Simulation summary

When orthorhombic MgFeAl<sub>4</sub> [Pmma] is calculated with r2SCAN, the elastic constant C<sub>44</sub> is 67.2 GPa, the elastic constant C<sub>55</sub> is 61.6 GPa and the elastic constant C<sub>66</sub> is 89.4 GPa. When trigonal YSc<sub>2</sub>As<sub>3</sub> [P-3m1] is calculated with r2SCAN, the elastic constant C<sub>11</sub> is 162 GPa, the elastic constant C<sub>12</sub> is 44.9 GPa, the elastic constant C<sub>13</sub> is 56.1 GPa, the elastic constant C<sub>33</sub> is 151 GPa, the elastic constant C<sub>44</sub> is 69.9 GPa and the elastic constant C<sub>14</sub> is 16.3 GPa. We ran r2SCAN on ScRhSn2 [Cmcm] and found that its elastic constant C<sub>11</sub> is 176 GPa, its elastic constant C<sub>12</sub> is 60.0 GPa, its elastic constant C<sub>13</sub> is 111 GPa, its elastic constant C<sub>22</sub> is 151 GPa, its elastic constant C<sub>23</sub> is 85.1 GPa and its elastic constant C<sub>33</sub> is 131 GPa. We ran r2SCAN+rVV10 on triclinic C<sub>26</sub>H<sub>20</sub>N<sub>4</sub>O<sub>18</sub>Tb<sub>2</sub> [P-1] and found that its elastic constant C<sub>24</sub> is 6.2 GPa, its elastic constant C<sub>25</sub> is 0.1 GPa, its elastic constant C<sub>26</sub> is -10.5 GPa, its elastic constant C<sub>34</sub> is 1.2 GPa, its elastic constant C<sub>35</sub> is -5.6 GPa and its elastic constant C<sub>36</sub> is -1.1 GPa. We ran r2SCAN+rVV10 on tetragonal Sr<sub>2</sub>SnBiN [P4/mmm] and found that its elastic constant C<sub>11</sub> is 97.9 GPa, its elastic constant C<sub>12</sub> is 24.2 GPa, its elastic constant C<sub>13</sub> is 36.7 GPa, its elastic constant C<sub>33</sub> is 110 GPa, its elastic constant C<sub>44</sub> is 37.0 GPa and its elastic constant C<sub>66</sub> is 25.8 GPa. We ran r2SCAN on monoclinic Li(H<sub>2</sub>SeO<sub>3</sub>)(HSeO<sub>3</sub>) [Pc] and found that its elastic constant C<sub>46</sub> is 0.0 GPa. We ran r2SCAN+rVV10 on monoclinic Cu<sub>2</sub>CdSnTe<sub>3</sub>Se [Cm] and found that its elastic constant C<sub>11</sub> is 87.4 GPa, its elastic constant C<sub>12</sub> is 28.7 GPa, its elastic constant C<sub>13</sub> is 46.2 GPa, its elastic constant C<sub>22</sub> is 88.3 GPa, its elastic constant C<sub>23</sub> is 45.5 GPa and its elastic constant C<sub>33</sub> is 71.6 GPa. When monoclinic Ni<sub>2</sub>V<sub>4</sub>O<sub>9</sub> [Cc] is calculated with r2SCAN+U, the elastic constant C<sub>46</sub> is 3.1 GPa. When Nb2RhPd [P4/mmm] is calculated with r2SCAN, the elastic constant C<sub>11</sub> is 373 GPa, the elastic constant C<sub>12</sub> is 121 GPa, the elastic constant C<sub>13</sub> is 154 GPa, the elastic constant C<sub>33</sub> is 361 GPa, the elastic constant C<sub>44</sub> is 112 GPa and the elastic constant C<sub>66</sub> is 21.4 GPa. We ran r2SCAN+rVV10 on Ba2Pt [P-3m1] and found that its elastic constant C<sub>11</sub> is 37.3 GPa, its elastic constant C<sub>12</sub> is 12.1 GPa, its elastic constant C<sub>13</sub> is 8.0 GPa, its elastic constant C<sub>33</sub> is 20.3 GPa, its elastic constant C<sub>44</sub> is 2.8 GPa and its elastic constant C<sub>14</sub> is -2.5 GPa. When monoclinic TaNi<sub>3</sub> [P2<sub>1</sub>/m] is calculated with r2SCAN, the elastic constant C<sub>11</sub> is 399 GPa, the elastic constant C<sub>12</sub> is 168 GPa, the elastic constant C<sub>13</sub> is 166 GPa, the elastic constant C<sub>22</sub> is 420 GPa, the elastic constant C<sub>23</sub> is 146 GPa and the elastic constant C<sub>33</sub> is 415 GPa. We ran r2SCAN on monoclinic Pr<sub>2</sub>AlGe<sub>6</sub> [C2/m] and found that its elastic constant C<sub>11</sub> is 126 GPa, its elastic constant C<sub>12</sub> is 70.8 GPa, its elastic constant C<sub>13</sub> is 41.9 GPa, its elastic constant C<sub>22</sub> is 121 GPa, its elastic constant C<sub>23</sub> is 38.3 GPa and its elastic constant C<sub>33</sub> is 153 GPa. We ran r2SCAN+U on triclinic MnFe<sub>5</sub>(PO<sub>4</sub>)<sub>6</sub> [P1] and found that its elastic constant C<sub>44</sub> is 52.8 GPa, its elastic constant C<sub>55</sub> is 43.2 GPa, its elastic constant C<sub>66</sub> is 42.5 GPa, its elastic constant C<sub>14</sub> is 1.2 GPa, its elastic constant C<sub>15</sub> is -14.5 GPa and its elastic constant C<sub>16</sub> is 6.4 GPa. When monoclinic Sc<sub>6</sub>GeSb<sub>2</sub>Se<sub>3</sub> [C2/m] is calculated with r2SCAN, the elastic constant C<sub>44</sub> is 69.2 GPa, the elastic constant C<sub>55</sub> is 41.6 GPa, the elastic constant C<sub>66</sub> is 41.6 GPa, the elastic constant C<sub>15</sub> is 9.0 GPa, the elastic constant C<sub>25</sub> is -6.6 GPa and the elastic constant C<sub>35</sub> is -6.1 GPa. We ran r2SCAN+rVV10 on Y3Bi2As [P-3m1] and found that its elastic constant C<sub>11</sub> is 117 GPa, its elastic constant C<sub>12</sub> is 34.4 GPa, its elastic constant C<sub>13</sub> is 48.7 GPa, its elastic constant C<sub>33</sub> is 108 GPa, its elastic constant C<sub>44</sub> is 57.6 GPa and its elastic constant C<sub>14</sub> is 18.4 GPa. When monoclinic ordered ScPdGa<sub>1.5</sub>Al<sub>0.5</sub> [Cm] is calculated with r2SCAN, the elastic constant C<sub>11</sub> is 200 GPa, the elastic constant C<sub>12</sub> is 73.8 GPa, the elastic constant C<sub>13</sub> is 75.4 GPa, the elastic constant C<sub>22</sub> is 198 GPa, the elastic constant C<sub>23</sub> is 104 GPa and the elastic constant C<sub>33</sub> is 155 GPa.